Calculated properties

α-TeO2 [P41212], Cr on Te's site, with the pure elements as reservoirs / HSE06 (remark: a hybrid suits this metal reservoir poorly; not checked against measurements) / formation energy (charge -2, Fermi level at VBM): 2.68 eV
AlN(10-10), with one NH2 on each top Al and one H on each top N, after replacing 1.1 NH2 per nm² by Cl, surface unit cell of 0.93 nm² / r2SCAN+rVV10 (remark: from a provisional projection) / initial-state average ICOHP of the back bonds to N left unbroken, for surface Al that gains 1 added Cl neighbors: -5.41 eV / back-bond strength as mean ICOHP after modification, intact Al–N bonds of surface Al bonded to 1 added Cl: -5.57 eV